First-principles data

gaseous AlH2(nBu), name: butyldihydridoaluminium by binary-encounter-Bethe (BEB) theory on G0W0 levels//ωB97X-D3(BJ) (remark: not checked against measurements) → electron-impact total ionization cross section (TICS) at 70 eV 15.8 Å², electron-impact total ionization cross section (TICS) at 100 eV 15.1 Å², electron-impact total ionization cross section (TICS) at 200 eV 11.6 Å², electron-impact total ionization cross section (TICS) at 500 eV 6.60 Å², electron-impact total ionization cross section (TICS) at 1000 eV 3.96 Å²
gaseous WF4(OH), name: tetrafluoro(hydroxo)tungsten by binary-encounter-Bethe (BEB) theory on G0W0 levels//ωB97X-D3(BJ) (remark: not checked against measurements) → electron-impact total ionization cross section (TICS) at 70 eV 10.2 Å², electron-impact total ionization cross section (TICS) at 100 eV 10.8 Å², electron-impact total ionization cross section (TICS) at 200 eV 9.86 Å², electron-impact total ionization cross section (TICS) at 500 eV 6.47 Å², electron-impact total ionization cross section (TICS) at 1000 eV 4.11 Å²
gaseous cod, name: 1,5-cyclooctadiene by binary-encounter-Bethe (BEB) theory on G0W0 levels//ωB97X-D3(BJ) (remark: not checked against measurements) → electron-impact total ionization cross section (TICS) at 70 eV 21.3 Å², electron-impact total ionization cross section (TICS) at 100 eV 20.6 Å², electron-impact total ionization cross section (TICS) at 200 eV 16.1 Å², electron-impact total ionization cross section (TICS) at 500 eV 9.37 Å², electron-impact total ionization cross section (TICS) at 1000 eV 5.65 Å²
gaseous ZnCl(dmae), name: chloro(2-dimethylaminoethoxo)zinc by binary-encounter-Bethe (BEB) theory on G0W0 levels//ωB97X-D3(BJ) (remark: not checked against measurements) → electron-impact total ionization cross section (TICS) at 70 eV 20.4 Å², electron-impact total ionization cross section (TICS) at 100 eV 20.4 Å², electron-impact total ionization cross section (TICS) at 200 eV 17.1 Å², electron-impact total ionization cross section (TICS) at 500 eV 10.6 Å², electron-impact total ionization cross section (TICS) at 1000 eV 6.65 Å²
gaseous PbMe2, name: dimethyllead by binary-encounter-Bethe (BEB) theory on G0W0 levels//ωB97X-D3(BJ) (remark: not checked against measurements; too low, as an outer core shell is left out) → electron-impact total ionization cross section (TICS) at 70 eV 11.7 Å², electron-impact total ionization cross section (TICS) at 100 eV 10.9 Å², electron-impact total ionization cross section (TICS) at 200 eV 8.09 Å², electron-impact total ionization cross section (TICS) at 500 eV 4.52 Å², electron-impact total ionization cross section (TICS) at 1000 eV 2.69 Å²
gaseous SeI2, name: selenium diiodide by binary-encounter-Bethe (BEB) theory on G0W0 levels//ωB97X-D3(BJ) (remark: not checked against measurements) → electron-impact total ionization cross section (TICS) at 70 eV 15.3 Å², electron-impact total ionization cross section (TICS) at 100 eV 13.9 Å², electron-impact total ionization cross section (TICS) at 200 eV 9.96 Å², electron-impact total ionization cross section (TICS) at 500 eV 5.40 Å², electron-impact total ionization cross section (TICS) at 1000 eV 3.17 Å²
gaseous Ti(MeCp)Br3, name: tribromo(methylcyclopentadienyl)titanium by binary-encounter-Bethe (BEB) theory on G0W0 levels//ωB97X-D3(BJ) (remark: not checked against measurements) → electron-impact total ionization cross section (TICS) at 70 eV 31.0 Å², electron-impact total ionization cross section (TICS) at 100 eV 29.5 Å², electron-impact total ionization cross section (TICS) at 200 eV 22.7 Å², electron-impact total ionization cross section (TICS) at 500 eV 13.1 Å², electron-impact total ionization cross section (TICS) at 1000 eV 7.84 Å²
gaseous MoCl4(OH), name: tetrachloro(hydroxo)molybdenum by binary-encounter-Bethe (BEB) theory on G0W0 levels//ωB97X-D3(BJ) (remark: not checked against measurements) → electron-impact total ionization cross section (TICS) at 70 eV 20.3 Å², electron-impact total ionization cross section (TICS) at 100 eV 19.7 Å², electron-impact total ionization cross section (TICS) at 200 eV 15.5 Å², electron-impact total ionization cross section (TICS) at 500 eV 9.01 Å², electron-impact total ionization cross section (TICS) at 1000 eV 5.44 Å²
gaseous NbS2, name: niobium disulfide by binary-encounter-Bethe (BEB) theory on G0W0 levels//ωB97X-D3(BJ) (remark: not checked against measurements) → electron-impact total ionization cross section (TICS) at 70 eV 14.5 Å², electron-impact total ionization cross section (TICS) at 100 eV 13.4 Å², electron-impact total ionization cross section (TICS) at 200 eV 9.94 Å², electron-impact total ionization cross section (TICS) at 500 eV 5.55 Å², electron-impact total ionization cross section (TICS) at 1000 eV 3.30 Å²
gaseous CH2OH, name: hydroxymethyl radical by binary-encounter-Bethe (BEB) theory on G0W0 levels//ωB97X-D3(BJ) (remark: not checked against measurements) → electron-impact total ionization cross section (TICS) at 70 eV 4.84 Å², electron-impact total ionization cross section (TICS) at 100 eV 4.83 Å², electron-impact total ionization cross section (TICS) at 200 eV 3.98 Å², electron-impact total ionization cross section (TICS) at 500 eV 2.41 Å², electron-impact total ionization cross section (TICS) at 1000 eV 1.48 Å²
gaseous OsI2, name: osmium diiodide by binary-encounter-Bethe (BEB) theory on G0W0 levels//ωB97X-D3(BJ) (remark: not checked against measurements) → electron-impact total ionization cross section (TICS) at 70 eV 16.9 Å², electron-impact total ionization cross section (TICS) at 100 eV 15.6 Å², electron-impact total ionization cross section (TICS) at 200 eV 11.6 Å², electron-impact total ionization cross section (TICS) at 500 eV 6.49 Å², electron-impact total ionization cross section (TICS) at 1000 eV 3.86 Å²